Computed values

- the aqueous cleavage of the Ge-O bond of GeH2(SiH3)-OH (a cluster model of SiGe) by HF2⁻, 3 further explicit waters, etchant at 1 mol/L, associative path: LC-ωPBE-D3(BJ)/SMD//B3LYP-D4 (remark: this method missed its lab check; the change with temperature is unreliable) log10 of the Eyring rate constant per bond (s⁻¹) at 80 °C and 1 M etchant 3.6
- H solute at the Σ9 (221)[1-10] STGB in fcc Cu, at interstitial sites, 1.3 atoms nm⁻² of solute: LAK + Landauer transport (remark: the same calculation in r2SCAN missed its lab check on pure metals' clean boundaries) solute-induced increase in specific grain boundary resistance 0.023 fΩ m², Sharvin-corrected specific resistance 0.276 fΩ m², ⟨R⟩, average electron reflection probability 23.9 %, G/A (Landauer) 0.8654 ×10¹⁵ S/m²
- substitutional Sn on the Ga site plus added H near the a-SiO2/a-InGaZnO4 heterointerface (interface model 2), in the amorphous InGaZnO4, 3.9 Å away from interface 1: HSE06 hybrid DFT (remark: one site in one model; not checked against measurements) E_bind of H (isolated-atom reference, positive = stable against loss of the atom), EF at the amorphous InGaZnO4 VBM 5.38 eV, binding energy with respect to atomic H (positive = exothermic binding) at EF = EV + Eg/2 of amorphous InGaZnO4 4.07 eV, binding energy of H relative to a free H atom (positive if bound), Fermi level at the CBM of amorphous InGaZnO4 2.76 eV
- reaction Cu(cod)* → Cu(cyclo[CH2CH2CHCHCH2CHCHCH])* + H* on Al-terminated θ-CuAl2(001), cod: 1,5-cyclooctadiene: harmonic transition-state theory on rev-vdW-DF2 (remark: this method missed its lab check on barriers; the barrier may be too low, as DFT didn't follow the whole path) base-10 logarithm of the forward reaction rate constant in s⁻¹ at 200 °C 1.8, base-10 logarithm of the forward reaction rate constant in s⁻¹ at 300 °C 3.9, base-10 logarithm of the forward reaction rate constant in s⁻¹ at 400 °C 5.4, log10 of the reverse rate coefficient in s⁻¹ per surface site at 300 °C, for unit coverages of the reacting species 4.0
- am-InGaZnO4, Zn atom (bonded to 5 O; 3.48 Å from the defect) at an O vacancy (charge 0; the missing O was bonded to 2 Ga and 1 Zn; nearest metals Ga at 2.3 Å, Zn at 2.7 Å, Ga at 3.1 Å, Ga at 3.2 Å and Zn at 3.5 Å): HSE06 on r2SCAN geometries (remark: such values missed their lab check; a learned potential made the glass; includes a lasting rearrangement of the glass) C_Q (e²qQ/h) of ⁶⁷Zn 11.1 MHz
- Hf0.5Zr0.5O2 (polar orthorhombic Pca2₁) doped with Sc on 6.25% of the cation sublattice and charge-balanced by vacancies on 1.56% of O sites, biaxially strained (+2%) (001) film, one Hf15Zr15Sc2O63 special quasi-random supercell, monodomain state, direction 1 the long axis and direction 3 the polar axis, with P measured from fluorite: r2SCAN+rVV10 clamped-ion piezoelectric coefficient e33 0.56 C/m², e33 (internal-strain contribution) -2.49 C/m², elastic constant C33 without internal-strain relaxation 415 GPa
- SiBr adsorbate on (021)-oriented C49 TiSi2 terminated by its Si plane (lattice constants a < c < b): RPBE//rev-vdW-DF2 (remark: the same calculation in rev-vdW-DF2 missed its lab check) ΔE_form with SiH4, HBr and H2 gases as the energy reference -1.14 eV
- 3C-SiC (F-43m), Cl in an interstitial position (Cl(i)), 1×10²⁰ cm⁻³ of defects in the +1 charge state, neglecting phonon-carrier scattering: r2SCAN + T-matrix and Boltzmann transport (remark: this method missed its lab check on dopants that give free carriers; the defect's scattering is probably a little low; may not be converged in the phonon mesh) loss of lattice thermal conductivity (LTC) at 300 K 52 %, defect-induced thermal resistivity at 300 K 2.2 m K/kW
- Ga dangling bond (backed by two As and one O) with added H near the interface of Al2O3 on cation-terminated In0.5Ga0.5As(001), interface 2: In0.5Ga0.5As(001)/Al2O3, lower In0.5Ga0.5As face, cation termination, 0.3 Å into In0.5Ga0.5As: r2SCAN meta-GGA (remark: one site in one model; this method missed its lab check) d(Ga-H), q = 0 1.563 angstrom, harmonic Ga-H stretch frequency at charge 0 1885 cm⁻¹, anharmonic ν(Ga-H), q = 0 1822 cm⁻¹, harmonic Ga–²H stretching frequency, charge state 0 1343 cm⁻¹, Ga-D stretch frequency including anharmonicity, defect charge 0 1311 cm⁻¹
- fluorite-type Ga2Au: DFT (PBEsol) (remark: not checked against measurements) spin-summed Fermi surface area 29.8 Å⁻², vF (Fermi-surface average) 12.2 ×10⁵ m/s, DOS at EF 0.303 states/(eV atom)
- gas-phase ion-pair formation e⁻ + Et2O → CH3CH2OCH2⁺ + CH3⁻ + e⁻, parent molecule: diethyl ether: B2GP-PLYP-D3(BJ)//ωB97X-D3(BJ) (remark: not checked against measurements) 0 K thermochemical limit for the reaction 10.36 eV
- non-crystalline La2O3 layer over a non-crystalline HfO2 underlayer, O atom (bonded to 4 La at 2.32 to 2.63 Å; 5.8 Å into the amorphous La2O3 from the interface) in a stack: HSE06 ΔSCF (remark: atoms' shifts narrowly missed their lab check; one small model of the interface) oxygen 1s binding energy minus its average over the interior of the amorphous La2O3 layer 0.09 eV
- a 2-atom Rh cluster on bare θ-TaN(0001), ending in Ta, lowest flat-lying form: DFT (PBEsol) closest Rh···Rh contact within the cluster 2.96 angstrom, d_min(Ta_surf) 2.47 angstrom, net Bader charge of the cluster -1.56 e, net spin magnetization of the cluster by Hirshfeld partitioning 0.0 μ_B, cluster–support adhesion energy, E_adh (gas-phase cluster fixed in the adsorbed geometry as reference, positive for binding) 13.00 eV
- aqueous cleavage of the Si-O bond of Si(CH3)3-OSi(OH)3 (a cluster model of a silylated oxide or low-k film) by F⁻, 3 extra explicit H2O, [etchant] = 1 M, associative pathway: ωB97M-V/SMD//B3LYP-D4 (remark: this method missed its lab check; the change with temperature is unreliable) largest free energy barrier at 80 °C measured from the reactants or any preceding minimum 100.3 kJ mol⁻¹, log10 of the Eyring rate constant per bond (s⁻¹) at 80 °C and 1 M etchant -2.0
- Cl-terminated Si(001)-2×1 (except at the reaction site), reaction Si(SiH3)4(g) → Si(SiH3)3* + SiH3* (dissociative adsorption) at the two atoms of one dimer (bare Si and bare Si), in-plane supercell area of 2.36 nm²: r2SCAN+rVV10 ΔE_ZPE for the forward barrier from the adsorbed state -0.07 eV, vibrational zero-point contribution to the saddle-point energy relative to the reactants at infinite separation -0.05 eV, ZPE(adsorbed pre-reaction complex) − ZPE(separated reactants) 0.03 eV, zero-point correction to the reaction energy (from the separated reactants to the product) 0.05 eV
- TiO2 anatase, pseudomorphic (001) layer, biaxial strain ε∥ = 0%, I41/amd, indexed on the ideal anatase cell with b ≥ a, one domain, constant-strain conditions at 0 K: DFT (PBEsol) (remark: the same calculation in r2SCAN+rVV10 missed its lab check) Tr(ε_static)/3 51.9, out-of-plane ε(0) 29.6, static dielectric constant ε0 in the a direction 63.1, b-axis static dielectric constant 63.1, static relative permittivity along the c axis 29.6
- gas-phase dissociative electron attachment e⁻ + TiCl3(OPh) → TiCl2(OPh) + Cl⁻: PBE0-D3(BJ)//ωB97X-D3(BJ) (remark: not checked against measurements) 0 K thermochemical limit for the reaction 0.40 eV
- aqueous conversion of [CuF(OH)(H2O)3] (square pyramidal, doublet) to [CuF(OH)(H2O)4] (octahedral, doublet), reaction balanced with liquid water: r2SCAN-D4/SMD//B3LYP-D4 with no outer waters (remark: not checked against measurements) standard Gibbs free energy change at 25 °C 5.9 kJ mol⁻¹
- Ni–W pair (neutral atoms, isolated), classical trajectories on the repulsive branch of the lowest potential curve found, at the stated c.m. energy: scalar-relativistic CCSD(T) (remark: not checked against measurements; less sure, as one determinant describes the pair poorly) momentum transfer cross-section σmt at a collision energy of 100 eV 3.97 Å², momentum transfer cross-section σmt at a collision energy of 300 eV 2.64 Å²
- Ag in place of one Ta atom 2.2 Å below the Ta(110) surface: BEEF-vdW on rescaled rev-vdW-DF2 geometries (remark: the same calculation in rev-vdW-DF2 missed its lab check on pure metals) formation energy of substitutional Ag on the Ta site (referenced to the elemental solids) 1.44 eV, segregation energy E_seg with respect to the same type of site at a depth of 4.6 Å (negative if this site is favoured) 0.54 eV
- GaAs (F-43m), cleavage along the (110) plane, cleaved between atomic layers 2.00 Å apart, each surface terminated by both Ga and As: r2SCAN meta-GGA (remark: not checked against measurements) ideal work of separation to form two surfaces relaxed with (1×1) periodicity 1.431 J m-2, rigid W_sep (both faces together, unrelaxed) 2.50 J m-2, ideal cleavage strength (rigid separation) 16.5 GPa, opening δ at σ_max 0.6 angstrom, rigid separation energy per cut bond 1.77 eV
- Al2SrSi2 (P-3m1), r²SCAN geometry: r2SCAN+SOC ballistic-limit conductance per cross-sectional area, current crossing the (0001) plane 0.0328 ×10¹⁵ S/m², ballistic-limit conductance per cross-sectional area, current crossing the (10-10) plane 0.0601 ×10¹⁵ S/m², ballistic-limit conductance per cross-sectional area, current crossing the (11-20) plane 0.0608 ×10¹⁵ S/m², ballistic-limit conductance per cross-sectional area, current crossing the (10-11) plane 0.0565 ×10¹⁵ S/m²
- adsorbed MoO2Cl2 on an unsupported WSe2 monolayer, adsorbed without dissociation, 0.66/nm²: r2SCAN+rVV10 adsorption-induced deformation energy of the surface 0.00 eV, adsorbate preparation energy 0.01 eV, ΔE_int of the deformed adsorbate and slab -0.44 eV, E_ads,nl (nonlocal dispersion part of the adsorption energy) -0.31 eV, ΔZPE of adsorption 0.01 eV, highest harmonic wavenumber of the adsorbate 1030 cm⁻¹
- electron-impact dissociative attachment of Nb(O)H2 gas forming Nb(O)H and H⁻: CCSD(T)//ωB97X-D3(BJ) (remark: not checked against measurements; some of this molecule's thresholds have a large triples correction) 0 K thermochemical limit for the reaction 2.20 eV
- wurtzite Ga0.75Sc0.25N with 4.17% B on the cation sublattice, zero stress, one Ga34Sc12B2N48 special quasirandom structure (SQS): HSE06 hybrid DFT (remark: not checked against measurements) c-axis longitudinal acoustic velocity with piezoelectric stiffening 7.41 km/s
- gaseous MnMe(CO), name: carbonyl(methyl)manganese: ωB97M-V//ωB97X-D3(BJ) (remark: a structure keeps a stray imaginary mode) lowest-energy spin multiplicity 5
- amorphous HfO2 with 6.7 OH per nm², reaction O-H* + Hf(MeCp)2Me(OMe) → O-Hf(MeCp)2(OMe)* + CH4 (Hf(MeCp)2Me(OMe) = methoxo(methyl)bis(methylcyclopentadienyl)hafnium) at a full inhibitor layer of (dimethylamino)trimethylsilane (bound by SiMe3(NMe2) + H* → SiC3H9* + C2H7N; 2.5 per nm²), 1.19 nm² cell: ωB97M-V//r2SCAN+rVV10 (remark: not checked against measurements; a spectator ligand has slipped on or left its metal; one patch of a glass that a learned potential made) TS energy relative to separated reactants 1.96 eV, activation barrier from the adsorbed state 2.98 eV, shift of the transition-state energy by the inhibitor, inhibited less uninhibited surface, each at its best site 2.45 eV
- homogeneous gas-phase silylation step Al(CH3)2Cl + SiH4 → Al(SiH3)(CH3)2 + HCl: ωB97M-V//ωB97X-D3(BJ) (remark: not checked against measurements) ΔHr(T = 298 K) 177.3 kJ mol⁻¹, Gibbs free energy change for the reaction at 100 °C and 1 bar 170.8 kJ mol⁻¹, Gibbs free energy change for the reaction at 200 °C and 1 bar 169.3 kJ mol⁻¹, Gibbs free energy change for the reaction at 300 °C and 1 bar 167.6 kJ mol⁻¹, Gibbs free energy change for the reaction at 400 °C and 1 bar 165.9 kJ mol⁻¹
- SiHF⁻ formation by electron attachment to gas-phase SiHFI with loss of a neutral iodine atom: PBE0-D3(BJ)//ωB97X-D3(BJ) (remark: not checked against measurements) 0 K thermochemical limit for the reaction 1.27 eV
- vapor-phase ligand metathesis of NbI5 with SiH2Cl2 giving NbClI4 and SiH2ClI: ωB97M-V//ωB97X-D3(BJ) (remark: not checked against measurements) ΔHr(T = 298 K) 4.8 kJ mol⁻¹, Gibbs free energy change for the reaction at 100 °C and 1 bar -1.1 kJ mol⁻¹, Gibbs free energy change for the reaction at 200 °C and 1 bar -3.0 kJ mol⁻¹, Gibbs free energy change for the reaction at 300 °C and 1 bar -5.1 kJ mol⁻¹, Gibbs free energy change for the reaction at 400 °C and 1 bar -7.3 kJ mol⁻¹
- gas-phase reaction CH3CH2SH + Si(OH)(OSiH3)3 → H2O + Si(OSiH3)3(SCH2CH3), second reactant: a molecular model of a lone silanol; surface modeled: silica: PBE0-D3(BJ)//ωB97X-D3(BJ) (remark: not checked against measurements) ΔHr(T = 298 K) 43.0 kJ mol⁻¹
- F⁻ formation from gaseous BeF2 by electron-induced ion-pair dissociation, leaving BeF⁺: r2SCAN-D4//ωB97X-D3(BJ) (remark: not checked against measurements) 0 K thermochemical limit for the reaction 12.84 eV